Calculated properties

Si-terminated IrSi(011) slab (axes b < a < c) carrying adsorbed CH<sub>3</sub> was studied in rev-vdW-DF2 (remark: this method missed its lab check), where its adsorption energy (negative if bound) equals -2.70 eV and its formation energy (against CH4(g) and H2(g)) equals -0.24 eV. Hf(NMe2)4 adsorbed on bare amorphous InGaZnO4 (coverage 0.86 per nm², intact) was studied in r2SCAN+rVV10 (remark: not checked against measurements; partly dissociated, with a bond stretched by over 18%; one small patch, and a learned potential made the glass), where its adsorption energy (negative if bound) equals -4.40 eV.